DFT results

Y2CuAgSe4 (Pm, #6)
functional: DFT-PBEsol
mean electron effective mass: 0.44 electron masses

CsRb2LaF6 (C2/m, #12)
functional: DFT-PBEsol
mean electron effective mass: 0.54 electron masses